SrMoO4 (strontium molybdate) in C2/c, No. 15, zirconium-on-molybdenum substitution, 1 in 4 / DFT-HSE06 / unit cell dimension a 5.512 Å / lattice constant c 11.96 Å / average distance from the dopant site to its 4 nearest neighbors 1.997 Å / atomic volume change ΔΩ/Ω_0 2.140 %
wolframite-type gallium tantalate in P2/c, No. 13, rhodium-on-tantalum substitution, 1 in 4 / DFT-PBEsol / unit cell dimension a 4.555 Å / unit-cell edge length b 5.564 Å / lattice constant c 4.974 Å / average distance from the dopant site to its 6 nearest neighbors 1.966 Å / atomic volume change ΔΩ/Ω_0 -0.964 %